Computed values

Formula & Space group & Case & Theory & Result \\
\hline
Cd5Se3Te2 & Imm2 & +1.6% biaxial strain in the (010) plane, other dimensions held & r2SCAN meta-GGA & energy relative to the unstrained cell 5.110 meV/atom; mean in-plane stress, positive in tension 1.575 GPa \\
Y6C3Se2S & C2/m & at 1.5 GPa & r2SCAN meta-GGA & volume 19.6 Å³ per atom \\
tetragonal Mg3Zn2Te5 & I-4m2 & +0.75% uniaxial strain along [001] & GGA-PBEsol & volume 31.2 Å³ per atom \\
hexagonal Y3NiZn2Al3 & P-62m & - & MACE-MPA-0 (machine-learned potential) & volume 19.9 Å³ per atom \\
cubic Sr2LaFeO6 & Fm-3m & on the lattice of Ba2LaFeO6 & GW (G₀W₀@r2SCAN) & calculated band gap 2.16 eV \\
monoclinic ZrTi3Si4 & Cm & - & SG4 & density of states within about 0.2 eV of the Fermi level 0.384 states/eV per atom \\
rhombohedral CdTiN2 & R-3m & on the lattice of CdHfN2 & N12-SX & calculated smallest direct gap 2.030 eV \\
monoclinic Cd2HfO4 & C2/m & +1.5% biaxial strain in the (001) plane & r2SCAN+rVV10 & volume 13.5 Å³ per atom \\